binary-encounter-Bethe (BEB) theory on Hartree-Fock orbitals with an ωB97M-V threshold run on gaseous Mg(iPr-amd)2, name: bis(N,N'-diisopropylacetamidinato)magnesium (remark: not checked against measurements) finished: 50 eV total electron ionisation (EI) cross-section = 47.5 Å², 70 eV total electron ionisation (EI) cross-section = 50.8 Å², 100 eV total electron ionisation (EI) cross-section = 49.7 Å², 200 eV total electron ionisation (EI) cross-section = 39.6 Å², 500 eV total electron ionisation (EI) cross-section = 23.2 Å², 1000 eV total electron ionisation (EI) cross-section = 14.1 Å²
binary-encounter-Bethe (BEB) theory on Hartree-Fock orbitals with an ωB97M-V threshold run on gaseous ZrBr, name: zirconium monobromide (remark: not checked against measurements; Hartree-Fock's electronic state may differ from DFT's; a ground state's spin is unsure) finished: 50 eV total electron ionisation (EI) cross-section = 10.5 Å², 70 eV total electron ionisation (EI) cross-section = 10.2 Å², 100 eV total electron ionisation (EI) cross-section = 9.39 Å², 200 eV total electron ionisation (EI) cross-section = 6.92 Å², 500 eV total electron ionisation (EI) cross-section = 3.86 Å², 1000 eV total electron ionisation (EI) cross-section = 2.30 Å²